We ran PET-MAD-S 1.6 (machine-learned potential) on TaCu₂Zn₃ [P4/mmm, tetragonal] (remark: without LO-TO splitting) and found that its highest zone-center phonon is 221 cm-1.

We ran HSEsol on a neutral Ni vacancy (6-fold site) in NbNi5 [F-43m] (24-atom cell) and found that its density of states within about 0.4 eV of the Fermi level is 0.527 states/eV per atom.

We ran MS-PBEl on Hf6Ti6Al3In [Fmm2] (remark: doubtful: it includes the strain energy of another functional's geometry) and found that its energy of mixing from Hf3Ti3Al2 and Hf3Ti3In2 in the Pmm2 structure is 4.237 meV/atom.

We ran HSE on a film, in (111) orientation, of TaRh₃ (t ≈ 11 Å, outermost Rh atoms replaced with Co) and found that its work function is 4.46 eV.

When the Ca₂GeS₄ (001) surface [Fddd, orthorhombic] (3.8 Å thin film) is calculated with HSE, the electron affinity is 3.10 eV.

We ran r²SCAN on HfSn₃O₈ [P2, monoclinic] and found that its lattice constant a is 4.799 Å, its lattice constant b is 5.730 Å and its lattice constant c is 5.227 Å.

When the Eu₂O₂S (101̄1) surface [P3̄m1, trigonal] (11.9 Å thin film) is calculated with HSE, the magnetic moment is 2.40 μB/atom.

We ran r²SCAN on HgZn₄SSe₄ [F222, orthorhombic] and found that its median energy of the optical transitions is 5.584 eV.

When the Sr₄CaO₅ (001) surface [I4/m, tetragonal] (10.1 Å thin film) is calculated with HSE, the electron affinity is 0.84 eV.

We ran r²SCAN on neutral v_Ba (8-fold site) in Ba₆Ni₅O₁₅ [R32, rhombohedral] (26-atom host supercell) and found that its mean outward shift of the defect site's first shell of neighbours is 0.026 Å and its largest shift of a host atom is 0.275 Å.

We ran GGA-PBEsol on neutral Nᵢ in Ti₃Nb₂Al₂C₃ [R3̄m, rhombohedral] (40-atom host supercell) and found that its density of states within about 0.4 eV of the Fermi level is 0.398 states/eV per atom.

We ran GGA-PBEsol on Co₃PtAl₄ [R3, rhombohedral] and found that its energy of mixing from PtAl and CoAl in the P213 structure is 14.21 meV/atom, its Poisson's ratio (Hill average) is 0.303, its longitudinal speed of sound in a polycrystal is 5.950 km/s, its transverse speed of sound in a polycrystal is 3.162 km/s and its elastic Debye temperature is 453.3 K.

When the (110) surface of Cs2ThH2S4 [P-1] (13.1 Å film) is calculated with optPBE-vdW (remark: doubtful: it includes the strain energy of another functional's geometry), the surface energy is 0.44 J/m2.

We ran r²SCAN on the (001) surface of NbNi2 [I4/mmm] (15.6 Å film) and found that its surface energy is 2.61 J/m2.

When Zr_Hf in Hf₃Si [Pm3̄n, cubic] (substitution level 1/24) is calculated with GGA-PBEsol, the substitution energy is -0.15 eV.

We ran r2SCAN+D3(BJ) on neutral Sc_Zr (next to 5 Mg, 1 Sc and 6 Zr) in Mg₃ScZr₂ [C2/m, monoclinic] (vs. pure elements, 36 atoms/cell) and found that its formation energy is -0.03 eV.

When Si substituting for In (site 3 of 3) in In3Ga3P2Sb4 [Cm] (1 in 9) is calculated with GGA-PBEsol, the density of states within about 0.4 eV of the Fermi level is 0.140 states/eV per atom.

We ran HSE on SrVP₂O₈ [C2/m, monoclinic] and found that its computed gap between filled and empty levels is 2.811 eV and its largest spin moment on one atom is 0.853 μB.

We ran LDA on the (11-20) surface of RbNaTlBi [R3m] (7.9 Å film) and found that its electron affinity is 2.48 eV.

We ran r²SCAN on the (110) surface of NbRuRhAl [P4mm] (4.2 Å film) and found that its density of states within about 0.2 eV of the Fermi level is 0.664 states/eV per atom.

We ran LDA on the (001) surface of SrNbO3 [Pnma] (11.3 Å film) (remark: doubtful: it includes the strain energy of another functional's geometry) and found that its surface energy is 1.58 J/m2.

We ran r2SCAN+rVV10 on the Hf₅Ru₄Co (110) surface [P4/mmm, tetragonal] (9.1 Å thin film) and found that its density of states within about 0.2 eV of the Fermi level is 0.512 states/eV per atom.

Experiment gives NiSi2 (Fm-3m) a work function of 5.03 eV. When the CaF2-type NiSi₂ (311) surface (14.6 Å thin film) is calculated with r²SCAN, the work function is 4.97 eV.

When a film, in (0001) orientation, of Li₂NiO₂ (t ≈ 10 Å, outermost Li atoms replaced with Cu) is calculated with r²SCAN, the computed band gap is 0.00 eV.

We ran HSE on P_N (site 1 of 2) in In₃BN₄ [P6₃mc, hexagonal] (substitution level 1/16) and found that its substitution energy is 1.01 eV.

When neutral v_Se (site 1 of 4) in KLaSiSe₄ [P2₁, monoclinic] (vs. pure elements, 28 atoms/cell) is calculated with GGA-PBEsol, the formation energy is 2.01 eV.

We ran HISS on the Mn₂TiSe₄ (010) surface [Cm, monoclinic] (8.7 Å thin film) and found that its density of states within about 0.2 eV of the Fermi level is 0.149 states/eV per atom, its spin polarisation near the Fermi level is 100 % and its largest spin moment on one atom is 4.638 μB.

We ran HSEsol on RuSbP [Pmn2₁, orthorhombic] and found that its electron effective mass is 0.60 m_e.

We ran GGA-PBEsol on Cr_In (6-fold site) in In₃S₄ [I4₁/amd, tetragonal] (substitution level 1/12) and found that its substitution energy is -0.61 eV.

When SnAg [P6₃/mmc, hexagonal] is calculated with GGA-PBEsol, the volume is 22.5 Å³/atom.

We ran HSE on double perovskite MgLa₂PtO₆ and found that its formation energy is -2.59 eV/atom.

When Mn_V (site 1 of 3) in BaV₃O₈ [P2₁/m, monoclinic] (substitution level 1/12) is calculated with r²SCAN, the substitution energy is 4.09 eV.